Computed values

formula  case  functional  remark  log10 of the rate constant from the adsorbed state in s⁻¹ at 250 °C
amorphous SiO2 with 4.1 OH per nm²  reaction O-H* + Hf(MeCp)2Me(OMe) → O-Hf(MeCp)2Me* + MeOH (Hf(MeCp)2Me(OMe) = methoxo(methyl)bis(methylcyclopentadienyl)hafnium) at a full inhibitor layer of butylphosphonic acid (bound by BuPO3H2 + OH* → PC4H10O3* + H2O; 3.4 per nm²), less one molecule per cell,, 1.45 nm² cell, gas at 10 Pa  transition-state theory on optB88-vdW//r2SCAN+rVV10  not checked against measurements; a spectator ligand has slipped on or left its metal; from a constrained structure, not a true saddle; one patch of a glass that a learned potential made; the slab has a lower form; with estimated vibrations  -3.8
a-Si3N4 with an areal density of 4.3 per nm² for NH2 and 4.3 per nm² for NH  reaction [C2H3O2]* + Ru(acac)3 → acac* + [C2H3O2]Ru(acac)2 (Ru(acac)3 = tris(acetylacetonato)ruthenium) at a full inhibitor layer of acetic acid (bound by AcOH + NH2* → C2H3O2* + NH3; 4.3 per nm²), 1.16 nm² surface unit cell, gas-phase pressure of 10 Pa  transition-state theory on optB88-vdW//r2SCAN+rVV10  not checked against measurements; crowded by its periodic images; from a constrained structure, not a true saddle; its edge-sharing tetrahedra may be unusually reactive; one patch of a glass that a learned potential made; the slab has a lower form; with estimated vibrations  -28.2